Computed values

Crystal; Space group; Functional; Magnetisation with non-collinear order allowed [T]; ΔE = E(FM) − E(lowest order, noncollinear included) [meV per magnetic atom]
Mn3GaN; Pm-3m; DFT (r2SCAN); 0.00; 182